DFT results

According to DFT-HSE06, the sodium copper fluoride NaCuF₃ (Pnma) has a maximum spin magnetic moment on a single atom of 0.837 μ_B.
At the PBEsol+U level, a scandium atom occupying a hafnium lattice site in barium hafnium oxide Ba₃Hf₂O₇ (I4/mmm) (1 in 4) shows a maximum spin magnetic moment on a single atom of 0.167 μ_B.
At the r2SCAN+D3(BJ) level, BaCaRuAlO₆ (F4̄3m) (remark: not the ground state) shows a maximum spin magnetic moment on a single atom of 1.689 μ_B.
At the HISS level, the (001) surface plane of francium vanadium telluride FrVTe₂ (C2/c) (5.6 Å film) shows a maximum spin magnetic moment on a single atom of 2.286 μ_B.
According to DFT-PBEsol, NiSiO3 (C2/c) has a maximum spin magnetic moment on a single atom of 1.625 μ_B.
At the MS1 level, a niobium atom occupying a silicon lattice site in Si₂N₂O (Cmc2₁) (1 in 16) (remark: doubtful: differences from other cells or methods may come from unequal k-meshes, smearings or other settings) shows a maximum spin magnetic moment on a single atom of 0.739 μ_B.
According to SOGGA, the (010) surface of Ti5V3C2N2 (Cm) (6.8 Å film) (remark: doubtful: differences from other cells or methods may come from unequal k-meshes, smearings or other settings) has a maximum spin magnetic moment on a single atom of 0.867 μ_B.
At the DFT-r2SCAN level, the copper iron iodide CuFeI₄ (C2) shows a maximum spin magnetic moment on a single atom of 3.714 μ_B.
According to HISS, a neutral Pt vacancy (site 3 of 5) in TaFePt14 (P4/mmm) (32-atom cell) has a maximum spin magnetic moment on a single atom of 3.867 μ_B.
At the Hartree-Fock level, La2ZnVO6 (R-3) shows a maximum spin magnetic moment on a single atom of 0.995 μ_B.
According to r2SCAN+D3(BJ)-ATM, Te substituting for Cl in YOCl (R-3m) (1 in 8) (remark: doubtful: differences from other cells or methods may come from unequal k-meshes, smearings or other settings) has a maximum spin magnetic moment on a single atom of 0.664 μ_B.
According to r2SCAN+D3(BJ)+SOC, the lead manganese bromide PbMnBr₄ (P2/m) has a maximum spin magnetic moment on a single atom of 4.532 μ_B and a maximum absolute local orbital moment of 0.007 μ_B.
According to DFT-HSE06, the manganese tin sulfide MnSnS₃ (P2₁/m) has a maximum spin magnetic moment on a single atom of 4.353 μ_B.
According to DFT-HSE06, CuMgP₂O₇ (C2/c) has a maximum spin magnetic moment on a single atom of 0.805 μ_B.
At the DFT-PBEsol level, neutral silver on the chromium site in rubidium silver chromium chloride Rb₂AgCrCl₆ (Fm3̄m) (40-atom cell) shows a maximum spin magnetic moment on a single atom of 2.712 μ_B.
At the HSE12 level, PbFCl-type EuOCl (P4/nmm) shows a maximum spin magnetic moment on a single atom of 5.960 μ_B.
At the HISS level, the (110) surface of Ca4FeO5 (I4/m) (10.4 Å film) (remark: doubtful: the result may have an error that comes from the set-up or the analysis) shows a maximum spin magnetic moment on a single atom of 3.522 μ_B.
At the DFT-r2SCAN level, a neutral H interstitial in Fr2MgH4 (I4/mmm) (35-atom cell) (remark: doubtful: differences from other cells or methods may come from unequal k-meshes, smearings or other settings) shows a maximum spin magnetic moment on a single atom of 0.744 μ_B.
According to DFT (LDA), Na2Li2IrO4 (C2/m) has a maximum spin magnetic moment on a single atom of 0.581 μ_B.
According to TM, CaCr2HfO6 (R3) has a maximum spin magnetic moment on a single atom of 2.670 μ_B.
At the DFT-PBEsol level, the (110) surface plane of chromium iron silicide CrFeSi (F4̄3m) (5.6 Å film) shows a maximum spin magnetic moment on a single atom of 1.664 μ_B.
At the DFT-PBEsol level, a cadmium atom occupying an iridium lattice site in cesium potassium iridium fluoride Cs₂KIrF₆ (Fm3̄m) (1 in 4) (remark: doubtful: the run may have ended in a false, metastable or unconverged electronic or spin state) shows a maximum spin magnetic moment on a single atom of 0.201 μ_B.
At the HLE16 level, the (112̄0) surface plane of chromium aluminum fluoride CrAlF₆ (R3̄) (12.4 Å film) shows a maximum spin magnetic moment on a single atom of 3.115 μ_B.
According to DFT-PBEsol, the (112̄0) surface plane of potassium iridium fluoride KIrF₆ (R3̄m) (11.4 Å film) has a maximum spin magnetic moment on a single atom of 1.007 μ_B.
According to DFT-HSE06, the (100) surface of Co2Pt2Ni3 (C2/m) (12.0 Å film) (remark: doubtful: the cells may be in different spin or electronic states, so their differences needn't come from the stated change) has a maximum spin magnetic moment on a single atom of 2.379 μ_B.
According to HSEsol, the (001) surface plane of potassium samarium fluoride KSmF₄ (Pnma) (7.7 Å film) has a maximum spin magnetic moment on a single atom of 4.892 μ_B.
According to DFT-r2SCAN, a vanadium atom occupying a titanium lattice site (site 1 of 3) in Ti₅RhPd₄ intermetallic (P4/mmm) (1 in 20) has a maximum spin magnetic moment on a single atom of 2.180 μ_B.
According to DFT (LDA), a sheet of BaRh2F12 (P-1) (2 layers) has a maximum spin magnetic moment on a single atom of 1.073 μ_B.
According to DFT-r2SCAN, a neutral oxygen vacancy (site 3 of 4) in α-Cu₂As₂O₇ (44-atom cell) (remark: not the ground state) has a maximum spin magnetic moment on a single atom of 0.733 μ_B.
At the optPBE-vdW level, the (001) surface plane of PdNi₄Cu₄ intermetallic (I4/mmm) (3.5 Å film) shows a maximum spin magnetic moment on a single atom of 0.609 μ_B.
At the DFT-r2SCAN level, beta-Ni₂P₂O₇ (remark: not the ground state) shows a maximum spin magnetic moment on a single atom of 1.734 μ_B.
According to r2SCAN+rVV10, the lanthanum bismuth iron oxide La₂BiFeO₆ (R3) has a maximum spin magnetic moment on a single atom of 4.068 μ_B.